{"formula": "CaHg intermetallic", "sg": "Cmmm, no. 65", "case": "under +1% of biaxial strain in the (110) plane", "xc": "PBE+D3(BJ)", "near-Fermi-level density of states (DOS, window half-width ≈ 0.4 eV) [states/eV per atom]": 0.596}
{"formula": "NbMoN₂ (niobium molybdenum nitride)", "sg": "Pmm2, no. 25", "case": "Ta(Nb) center, 1 in 8", "xc": "DFT (PBE)", "near-Fermi-level density of states (DOS, window half-width ≈ 0.4 eV) [states/eV per atom]": 0.404}
{"formula": "ordered Hf₀.₆Zr₀.₄N", "sg": "R3̄m, no. 166", "case": "O(N) center (next to 6 Hf), 20% O", "xc": "LAK", "near-Fermi-level density of states (DOS, window half-width ≈ 0.4 eV) [states/eV per atom]": 0.336}
{"formula": "Ti₂Mo₂C₃Si", "sg": "P6₃/mmc, no. 194", "xc": "DFT (PBE)", "near-Fermi-level density of states (DOS, window half-width ≈ 0.4 eV) [states/eV per atom]": 0.454}
{"formula": "MgAgAs-type YAuPb", "case": "Au(Y)⁰ center, 24-atom cell", "xc": "DFT (PBE)", "near-Fermi-level density of states (DOS, window half-width ≈ 0.4 eV) [states/eV per atom]": 0.306}
{"formula": "HfSnS₄ (hafnium tin sulfide)", "case": "freestanding sheet", "xc": "WC", "near-Fermi-level density of states (DOS, window half-width ≈ 0.4 eV) [states/eV per atom]": 0.086}
{"formula": "AlIn3C2O2", "sg": "P3m1", "xc": "DFT (PBE)", "near-Fermi-level density of states (DOS, window half-width ≈ 0.4 eV) [states/eV per atom]": 0.173}
{"formula": "W₂MoNbS₈ (tungsten molybdenum niobium sulfide)", "sg": "P6̄m2, no. 187", "xc": "GFN1-xTB (tight binding)", "near-Fermi-level density of states (DOS, window half-width ≈ 0.4 eV) [states/eV per atom]": 0.241}
{"formula": "ordered Zr₀.₅Ti₀.₅SeTe", "case": "freestanding sheet", "xc": "DFT (PBEsol)", "near-Fermi-level density of states (DOS, window half-width ≈ 0.4 eV) [states/eV per atom]": 0.336}
{"formula": "YHf₂B₆ (yttrium hafnium boride)", "sg": "R3̄m, no. 166", "xc": "DFT (PBEsol)", "near-Fermi-level density of states (DOS, window half-width ≈ 0.4 eV) [states/eV per atom]": 0.172, "G_VRH [GPa]": 224.7, "E_Hill [GPa]": 508.5, "largest normal-mode wavenumber at the simulation cell's Brillouin-zone center [cm-1]": 790.6, "E_mix (ref. YB₂ and HfB₂, both P6/mmm) [meV/atom]": 19.78, "isotropic Poisson ratio (VRH)": 0.132}
{"formula": "RbFe2As2", "sg": "I4/mmm", "xc": "DFT (PBE)", "near-Fermi-level density of states (DOS, window half-width ≈ 0.4 eV) [states/eV per atom]": 0.711, "spin polarisation near the Fermi level [%]": -55.05, "maximum local spin moment [μB]": 1.062}
{"formula": "Ti₂HfCN₂", "sg": "P3m1, no. 156", "case": "Bᵢ⁰ center, 24-atom cell", "xc": "DFT (PBE)", "near-Fermi-level density of states (DOS, window half-width ≈ 0.4 eV) [states/eV per atom]": 0.349}
{"formula": "MoHfS₄ (molybdenum hafnium sulfide)", "sg": "P6̄m2, no. 187", "xc": "DFT (PBE)", "near-Fermi-level density of states (DOS, window half-width ≈ 0.4 eV) [states/eV per atom]": 0.154}
{"formula": "Sb₂MnFeO₆", "sg": "R3, no. 146", "xc": "r2SCAN meta-GGA", "remark": "not the ground state; doubtful", "near-Fermi-level density of states (DOS, window half-width ≈ 0.4 eV) [states/eV per atom]": 0.398, "spin polarisation near the Fermi level [%]": -43.10}
{"formula": "ordered Hf₀.₇₅Ti₀.₂₅N", "sg": "Pm3̄m, no. 221", "case": "Zr(Ti) center, 1 in 4", "xc": "DFT (PBEsol)", "near-Fermi-level density of states (DOS, window half-width ≈ 0.4 eV) [states/eV per atom]": 0.333}
{"formula": "TiMoN2", "sg": "P-6", "case": "Nb substituting for Mo (site 1 of 3), 11.1% Nb", "xc": "DFT-LDA", "near-Fermi-level density of states (DOS, window half-width ≈ 0.4 eV) [states/eV per atom]": 0.210}
{"formula": "SnPtSe₄ (tin platinum selenide)", "sg": "P2/m, no. 10", "xc": "DFT (PBEsol)", "near-Fermi-level density of states (DOS, window half-width ≈ 0.4 eV) [states/eV per atom]": 0.147}
{"formula": "PdNiSi₂ (palladium nickel silicide)", "sg": "Pmn2₁, no. 31", "case": "V(Si)⁰ center (site 1 of 2), 32-atom cell", "xc": "DFT (PBEsol)", "near-Fermi-level density of states (DOS, window half-width ≈ 0.4 eV) [states/eV per atom]": 0.274}
{"formula": "AuPTeI", "sg": "Pmc21", "xc": "optB88-vdW", "near-Fermi-level density of states (DOS, window half-width ≈ 0.4 eV) [states/eV per atom]": 0.499}
{"formula": "IrPt₃Si₄ (iridium platinum silicide)", "sg": "Pm, no. 6", "case": "Ga(Si) center (site 1 of 4), 6.25% Ga", "xc": "DFT (PBE)", "near-Fermi-level density of states (DOS, window half-width ≈ 0.4 eV) [states/eV per atom]": 0.227}
{"formula": "Co₃NiSi₈ (cobalt nickel silicide)", "sg": "Pm3̄m, no. 221", "case": "In(Si) center, 1 in 16", "xc": "DFT (PBEsol)", "near-Fermi-level density of states (DOS, window half-width ≈ 0.4 eV) [states/eV per atom]": 0.315}
{"formula": "Sr₂PtAgAs₂ (strontium platinum silver arsenide)", "sg": "P6̄m2, no. 187", "case": "V(Pt)⁰ center, 24-atom cell", "xc": "BLYP", "remark": "doubtful: the average over energy may be far from the value at the Fermi level itself, and can even change the other way", "near-Fermi-level density of states (DOS, window half-width ≈ 0.4 eV) [states/eV per atom]": 0.272}
{"formula": "ZrTiSi4", "sg": "P21/m", "case": "Sc substituting for Zr, 1 in 4", "xc": "DFT (PBEsol)", "near-Fermi-level density of states (DOS, window half-width ≈ 0.4 eV) [states/eV per atom]": 0.246}
{"formula": "SrAl₄ intermetallic", "sg": "I4/mmm, no. 139", "case": "Y(Sr) center, 1 in 5", "xc": "LAK", "near-Fermi-level density of states (DOS, window half-width ≈ 0.4 eV) [states/eV per atom]": 0.302}
{"formula": "Co₄Cu₃ intermetallic", "sg": "P3m1, no. 156", "case": "Ni(Co) center (site 8 of 8), 12.5% Ni", "xc": "WC", "near-Fermi-level density of states (DOS, window half-width ≈ 0.4 eV) [states/eV per atom]": 0.769, "spin polarisation near the Fermi level [%]": -50.05, "net spin magnetization integrated over the cell [μB]": 11.48, "maximum local spin moment [μB]": 1.593}
{"formula": "MgW intermetallic", "sg": "Cmmm, no. 65", "case": "Ag(Mg) center, under -1% of biaxial strain in the (010) plane, 1 in 18", "xc": "r2SCAN meta-GGA", "near-Fermi-level density of states (DOS, window half-width ≈ 0.4 eV) [states/eV per atom]": 0.529}
{"formula": "LaAu₂ intermetallic", "sg": "Imma, no. 74", "case": "Hᵢ⁰ center, 24-atom cell", "xc": "DFT (PBE)", "near-Fermi-level density of states (DOS, window half-width ≈ 0.4 eV) [states/eV per atom]": 0.691}
{"formula": "WGeSi", "sg": "I4mm", "case": "Sn substituting for Ge, 1 in 9", "xc": "r2SCAN meta-GGA", "near-Fermi-level density of states (DOS, window half-width ≈ 0.4 eV) [states/eV per atom]": 0.156}
{"formula": "Pd₃Pt₂NiSi₃ (palladium platinum nickel silicide)", "sg": "Pm, no. 6", "xc": "revTPSS", "near-Fermi-level density of states (DOS, window half-width ≈ 0.4 eV) [states/eV per atom]": 0.239}
{"formula": "ZrTi₂N₃ (zirconium titanium nitride)", "sg": "I4/mmm, no. 139", "case": "V(N)⁰ center (next to 5 Ti and 1 Zr), 30-atom cell", "xc": "r2SCAN meta-GGA", "near-Fermi-level density of states (DOS, window half-width ≈ 0.4 eV) [states/eV per atom]": 0.426}
{"formula": "Ta₃WMo₃ intermetallic", "sg": "R3m, no. 160", "case": "Ti(Ta) center (site 3 of 3), under -2.25% of biaxial strain in the (0001) plane, 1 in 12", "xc": "rev-vdW-DF2", "near-Fermi-level density of states (DOS, window half-width ≈ 0.4 eV) [states/eV per atom]": 0.520}
{"formula": "ZrTaSe₂Te₂", "sg": "P2/m, no. 10", "xc": "DFT (PBEsol)", "near-Fermi-level density of states (DOS, window half-width ≈ 0.4 eV) [states/eV per atom]": 0.488}